{"compound": "clean molybdenum (110) surface", "system": "reaction Mo(cht)(CO)3 → Mo(cht)(CO)2* + CO* (Mo(cht)(CO)3 = tricarbonyl(cycloheptatriene)molybdenum) at a full inhibitor layer of aniline (bound by aniline → C6H6N* + ½ H2; 2.6 per nm²), A = 1.54 nm² per cell", "method": "r²SCAN+rVV10", "reacting Mo-C distance at the transition state (shorter of two) [Å]": 2.16, "reacting Mo-C distance at the transition state (longer of two) [Å]": 3.12}
{"compound": "amorphous HfO2 surface with an OH density of 6.7 nm⁻²", "system": "reaction C8H17S* + H* → OctSH at a full inhibitor layer of 1-octanethiol (bound by OctSH + OH* → C8H17S* + H2O; 4.2 per nm²), A = 1.19 nm² per cell", "method": "transition-state theory on ωB97M-V//r²SCAN+rVV10", "remark": "r2SCAN+rVV10 missed its lab check on layers' densities and losses; one patch of a glass that a learned potential made", "Arrhenius activation energy of the forward reaction (250 °C) [eV]": 0.63, "log10 of the rate constant of the forward reaction in s⁻¹ (250 °C)": 7.4, "log10 of the reverse rate constant in s⁻¹ (250 °C)": 3.7, "Arrhenius activation energy of desorption of the gaseous product (250 °C) [eV]": 1.62, "log10 of the rate constant of desorption of the gaseous product in s⁻¹ (250 °C)": 4.4}
{"compound": "a-MoO3 with 4.1 OH/nm² (Mo native oxide model)", "system": "reaction [C2H5O]* + MoO2Cl2 → Cl* + [C2H5O]MoO2Cl at a full inhibitor layer of ethanol (bound by EtOH + OH* → C2H5O* + H2O; 3.4 per nm²), 1.46 nm² periodic slab, gas held at 10 Pa", "method": "transition-state theory on HSE06-D3(BJ)//r²SCAN+rVV10", "remark": "not checked against measurements; a structure isn't fully relaxed; from a constrained structure, not a true saddle; one patch of a glass that a learned potential made; with estimated vibrations", "Arrhenius activation energy of the reaction from the adsorbed state (400 °C) [eV]": 0.37, "log10 of the rate constant of the reaction from the adsorbed state in s⁻¹ (400 °C)": 10.4, "log10 of the reverse rate constant in s⁻¹ (400 °C)": 13.1, "log10 of the reaction probability per collision (400 °C)": -1.7}
{"compound": "bare TiN(100)", "system": "reaction Mo(cht)(CO)3 → C10H7MoO3* + H* (by C-H scission, on the surface's metal atoms; Mo(cht)(CO)3 = tricarbonyl(cycloheptatriene)molybdenum) at a full inhibitor layer of pyridine (bound by pyridine → C5H4N* + ½ H2; 4.5 per nm²), less one molecule per cell,, 1.78 nm² cell, gas at 10 Pa", "method": "transition-state theory on optB88-vdW//r²SCAN+rVV10", "remark": "not checked against measurements; its electronic state is in doubt; with estimated vibrations", "log10 of the rate constant of the reaction from the adsorbed state in s⁻¹ (250 °C)": -10.5}
{"compound": "Si0.5Ge0.5(100) with Si–Ge dimers each carrying OH on the Si and H on the Ge, the OH alternating sides along the row", "system": "MoOCl4 adsorbed, A = 1.22 nm² per cell", "method": "HSE06-D3(BJ)//r²SCAN+rVV10", "remark": "not checked against measurements; an electron probably moves on adsorption; one random arrangement of the alloy", "molecular adsorption energy (negative if bound) [eV]": -1.96}
{"compound": "clean copper (111) surface", "system": "reaction [C6H5N]H* + AlEt3 → [C6H5N]AlEt2* + C2H6 (AlEt3 = triethylaluminium) at a full inhibitor layer of aniline (bound by aniline → C6H6N* + ½ H2; 5.4 per nm²), 1.48 nm² periodic slab, gas held at 10 Pa", "method": "transition-state theory on rev-vdW-DF2//r²SCAN+rVV10", "remark": "not checked against measurements; a lower path may exist; from a constrained structure, not a true saddle; the final products' energy is unknown; with estimated vibrations", "log10 of the net rate per site in s⁻¹, ignoring competing reactions (150 °C)": -59.4, "log10 of the net rate per site in s⁻¹, ignoring competing reactions (250 °C)": -48.4, "log10 of the net rate per site in s⁻¹, ignoring competing reactions (350 °C)": -40.9}
{"compound": "bare Ru(0001)", "system": "tris(acetylacetonato)rhodium adsorbed on a full inhibitor layer of (dimethylamino)trimethylsilane (bound by SiMe3(NMe2) → SiC5H14N* + ½ H2; 1.9 per nm²), less one molecule per cell,, 1.57 nm² cell", "method": "rev-vdW-DF2//r²SCAN+rVV10", "remark": "not checked against measurements", "molecular adsorption energy (negative if bound) [eV]": -1.41}
{"compound": "clean tungsten (110) surface", "system": "reaction [C4H9S]* + HfCp2Me2 → Me* + [C4H9S]Hf(C5H5)2Me (HfCp2Me2 = bis(cyclopentadienyl)dimethylhafnium) at a full inhibitor layer of butanethiol (bound by BuSH → C4H9S* + ½ H2; 6.1 per nm²), 1.48 nm² periodic slab, gas held at 10 Pa", "method": "transition-state theory on r²SCAN+rVV10", "remark": "not checked against measurements; from a constrained structure, not a true saddle; the final products' energy is unknown; with estimated vibrations", "log10 of the net rate per site in s⁻¹, ignoring competing reactions (150 °C)": -95.7, "log10 of the net rate per site in s⁻¹, ignoring competing reactions (250 °C)": -78.1, "log10 of the net rate per site in s⁻¹, ignoring competing reactions (350 °C)": -66.2}
{"compound": "disordered RuO2 layer on Ru(0001), with 3.8 OH per nm² (a model of ruthenium's native oxide)", "system": "bis(ethylcyclopentadienyl)ruthenium adsorbed on a full inhibitor layer of pyridine (bound by pyridine → pyridine*; 1.9 per nm²), less one molecule per cell,, 1.57 nm² cell", "method": "r²SCAN+rVV10", "remark": "one patch of a glass that a learned potential made", "shortest distance from the molecule's H to the surface's O [Å]": 2.27, "height of the precursor's Ru above the undisturbed layer's top heavy atom [Å]": -1.3, "net Bader charge of the adsorbed molecule [e]": 0.06}
{"compound": "amorphous Al2O3 surface with an OH density of 7.2 nm⁻²", "system": "reaction O-H* + InCp → O-In* + CpH (InCp = (cyclopentadienyl)indium) at a full inhibitor layer of (dimethylamino)trimethylsilane (bound by SiMe3(NMe2) + H* → SiC3H9* + C2H7N; 2.7 per nm²), less one molecule per cell,, 1.11 nm² periodic slab, gas held at 10 Pa", "method": "transition-state theory on ωB97M-V//r²SCAN+rVV10", "remark": "not checked against measurements; one patch of a glass that a learned potential made; the slab has a lower form; with estimated vibrations", "Arrhenius activation energy of the reaction from the adsorbed state (250 °C) [eV]": 0.91, "log10 of the rate constant of the reaction from the adsorbed state in s⁻¹ (250 °C)": 3.6, "log10 of the reverse rate constant in s⁻¹ (250 °C)": 0.7, "Arrhenius activation energy of desorption of the gaseous product (250 °C) [eV]": 0.56, "log10 of the rate constant of desorption of the gaseous product in s⁻¹ (250 °C)": 10.9, "log10 of the reaction probability per collision (250 °C)": -4.0}
{"compound": "Si(100)-(2×1), with one H on each dimer atom", "system": "reaction Ru(acac)2(CO)2 → RuC12H14O6* (in which the surface's Si-Si bond parts; Ru(acac)2(CO)2 = bis(acetylacetonato)dicarbonylruthenium), 2.36 nm² cell", "method": "HSE06-D3(BJ)//r²SCAN+rVV10", "remark": "not checked against measurements", "reaction energy (from the separated reactants to the adsorbed products) [eV]": -0.21}
{"compound": "amorphous SiO2 surface with an OH density of 4.1 nm⁻²", "system": "reaction Mo(MeCp)(CO)2(NO) → Mo(MeCp)(CO)(NO)* + CO (Mo(MeCp)(CO)2(NO) = dicarbonyl(methylcyclopentadienyl)(nitrosyl)molybdenum) at a full inhibitor layer of (dimethylamino)trimethylsilane (bound by SiMe3(NMe2) + H* → SiC3H9* + C2H7N; 2.8 per nm²), 1.45 nm² periodic slab, gas held at 10 Pa", "method": "transition-state theory on optB88-vdW//r²SCAN+rVV10", "remark": "not checked against measurements; one patch of a glass that a learned potential made; the slab has a lower form; with estimated vibrations", "log10 of the net rate per site in s⁻¹, ignoring competing reactions (150 °C)": -22.0, "log10 of the net rate per site in s⁻¹, ignoring competing reactions (250 °C)": -18.2, "log10 of the net rate per site in s⁻¹, ignoring competing reactions (350 °C)": -15.6}
{"compound": "clean c-TaN(100), distorted", "system": "reaction [C5H4N]* + MoCl5 → Cl* + [C5H4N]MoCl4* at a full inhibitor layer of pyridine (bound by pyridine → C5H4N* + ½ H2; 5.2 per nm²), 1.54 nm² periodic slab, gas held at 10 Pa", "method": "transition-state theory on r²SCAN+rVV10", "remark": "not checked against measurements; a structure isn't fully relaxed; each molecule is taken to wait as the bound ion; from a constrained structure, not a true saddle; the adsorbed precursor is ionized, so this holds only at about one per cell; the final products' energy is unknown; the ideal slab's distortion is peculiar to this cell; the reference layer relaxed to a lower form; with estimated vibrations", "log10 of the net rate per site in s⁻¹, ignoring competing reactions (250 °C)": -37.8, "log10 of the net rate per site in s⁻¹, ignoring competing reactions (400 °C)": -27.1, "log10 of the net rate per site in s⁻¹, ignoring competing reactions (550 °C)": -20.2}
{"compound": "clean NiAl(110) vs. a-SiO2 with 4.1 OH/nm²", "system": "initial uptake of (cyclopentadienyl)tris(dimethylamido)hafnium with no inhibitor, precursor partial pressure 10 Pa", "method": "transition-state theory on optB88-vdW//r²SCAN+rVV10 (no better than guessing on published processes)", "remark": "r2SCAN+rVV10 missed its lab check on sticking probabilities; first steps on ideal surfaces, not a film's selectivity; one patch of a glass that a learned potential made; the limits are for a further step that takes 1 s or no time; the slab has a lower form; this approach missed its lab check on selectivity; uptake on NiAl(110) may be too high", "lower limit of log10 of the uptake rate on NiAl(110) over that on SiO2 (150 °C)": -6.9, "lower limit of log10 of the uptake rate on NiAl(110) over that on SiO2 (250 °C)": -7.1, "lower limit of log10 of the uptake rate on NiAl(110) over that on SiO2 (350 °C)": -7.2, "upper limit of log10 of the uptake rate on NiAl(110) over that on SiO2 (150 °C)": -1.1, "upper limit of log10 of the uptake rate on NiAl(110) over that on SiO2 (250 °C)": -2.8, "upper limit of log10 of the uptake rate on NiAl(110) over that on SiO2 (350 °C)": -3.9}
{"compound": "wurtzite-structure (B4) CoO(0001) with 5.7 bridging OH per nm², standing in for the native oxide of cobalt", "system": "reaction [C4H9O3P]H* + MoCl5 → [C4H9O3P]MoCl4* + HCl at a full inhibitor layer of butylphosphonic acid (bound by BuPO3H2 → PC4H10O3* + H*; 2.8 per nm²), A = 1.40 nm² per cell", "method": "HSE06-D3(BJ)//r²SCAN+rVV10", "remark": "not checked against measurements; a chelated product may be lower", "reaction energy (from the separated reactants to the adsorbed products) [eV]": -0.81}
{"compound": "clean iridium (111) surface", "system": "reaction MoO2Cl2 → MoO2Cl* + Cl* at a full inhibitor layer of (dimethylamino)trimethylsilane (bound by SiMe3(NMe2) → SiC5H14N* + ½ H2; 1.9 per nm²), less one molecule per cell,, A = 1.59 nm² per cell", "method": "r²SCAN+rVV10", "reacting Mo-Cl distance at the transition state [Å]": 3.58, "reacting Mo-Ir distance at the transition state [Å]": 2.44, "reacting Cl-Ir distance at the transition state [Å]": 2.37}
{"compound": "amorphous Si3N4 with surface densities of 4.3 NH2 and 4.3 NH per nm²", "system": "reaction N-H* + Rh(acac)3 → N-Rh(acac)2* + Hacac (Rh(acac)3 = tris(acetylacetonato)rhodium), 2.33 nm² periodic slab, gas held at 10 Pa", "method": "transition-state theory on HSE06-D3(BJ)//r²SCAN+rVV10", "remark": "not checked against measurements; its edge-sharing tetrahedra may be unusually reactive; one patch of a glass that a learned potential made; the slab has a lower form", "Arrhenius activation energy of desorption of the gaseous product (250 °C) [eV]": 1.13, "log10 of the rate constant of desorption of the gaseous product in s⁻¹ (250 °C)": 8.5}
{"compound": "amorphous WO3 with 4.1 OH per nm² (a model of tungsten's native oxide)", "system": "reaction C5H13O3Si* + H* → C5H14O3Si at a full inhibitor layer of trimethoxy(propyl)silane (bound by Si(nPr)(OMe)3 + H* → SiC5H13O2* + CH4O; 2.0 per nm²), 1.46 nm² cell", "method": "r²SCAN+rVV10", "remark": "this method missed its lab check on layers' densities and losses; one patch of a glass that a learned potential made; other bonds change too; the reference surface relaxed to a lower form", "reaction energy (to the separated products) [eV]": 2.54, "desorption energy of the gaseous product [eV]": 1.86}
{"compound": "bare Cu(111) versus amorphous Si3N4 with 4.3 F and 4.3 NH per nm²", "system": "initial uptake of methoxo(methyl)bis(methylcyclopentadienyl)hafnium with no inhibitor, precursor at 10 Pa", "method": "transition-state theory on rev-vdW-DF2//r²SCAN+rVV10 (no better than guessing on published processes)", "remark": "this method missed its lab check on sticking probabilities; first steps on ideal surfaces, not a film's selectivity; one patch of a glass that a learned potential made; the limits are for a further step that takes 1 s or no time; the slab has a lower form; this approach missed its lab check on selectivity; uptake on Cu(111) may be too high", "lower limit of log10 of the uptake rate on Cu(111) over that on fluorinated Si3N4 (150 °C)": -0.2, "lower limit of log10 of the uptake rate on Cu(111) over that on fluorinated Si3N4 (250 °C)": -0.1, "lower limit of log10 of the uptake rate on Cu(111) over that on fluorinated Si3N4 (350 °C)": 0.0, "upper limit of log10 of the uptake rate on Cu(111) over that on fluorinated Si3N4 (150 °C)": 8.1, "upper limit of log10 of the uptake rate on Cu(111) over that on fluorinated Si3N4 (250 °C)": 6.6, "upper limit of log10 of the uptake rate on Cu(111) over that on fluorinated Si3N4 (350 °C)": 5.6}